Simulation summary

A substitutional Cd impurity at the Hf site in HfO2 (space group P42/nmc, #137) was studied in r2SCAN meta-GGA, where its net atomic charge of Cd from Bader analysis, defect charge state 0 equals 1.39 e and its net atomic charge of Cd from Bader analysis, defect charge state -2 equals 1.36 e.
A substitutional Cd impurity at the Ge site in ordered GeSe0.75S0.25 (space group P-1, #2) (chemically ordered alloy, 2i lattice site, coordination shell of 1 S and 2 Se with mean radius 2.53 Å) was studied in r²SCAN+rVV10 (remark: this charge state isn't settled), where its net atomic charge of Cd from Bader analysis, defect charge state -2 equals 0.49 e.